First-principles data

A neutral vacancy on the Sn sublattice (V_Sn) in orthorhombic Ag2SnSe2S (space group Cmc2_1, No. 36) (μ_Sn at the Sn-rich limit) was studied in r²SCAN+rVV10, where its formation energy equals 2.6 eV. A neutral vacancy on the Ru sublattice (V_Ru) in rhombohedral RuSiP3O11 (space group R-3c, No. 167) (μ_Ru at the Ru-rich limit) was studied in r2SCAN meta-GGA, where its formation energy equals 3.9 eV. Within r2SCAN meta-GGA, a neutral vacancy on the Ge sublattice (V_Ge) in monoclinic SrTiGeO5 (space group P2_1/c, No. 14) (μ_Ge at the Ge-rich limit) is found to have a formation energy of 8.6 eV. A neutral vacancy on the O sublattice (V_O) in hexagonal barium zinc bismuth oxide Ba2Zn2Bi2O (space group P6_3/mmc, No. 194) (μ_O at the O-rich limit) was studied in r²SCAN+rVV10, where its formation energy equals 4.2 eV.